{"formula": "InGaZnO4 in a low-density amorphous state at 5.24 g/cm³", "case": "O atom (bonded to 1 In, 1 Ga and 1 Zn; 3.55 Å from the defect) at interstitial H (charge -1; as a hydroxyl; nearest metals Ga at 2.5 Å, In at 2.6 Å, Zn at 2.8 Å, In at 3.0 Å and In at 3.1 Å)", "xc": "HSE06 on r2SCAN geometries", "remark": "such values missed their lab check; a learned potential made the glass; metals trap two of the electrons, and in HSE06 such forms are almost never as stable as charge +1", "¹⁷O quadrupole coupling constant (C_Q) [MHz]": 6.18}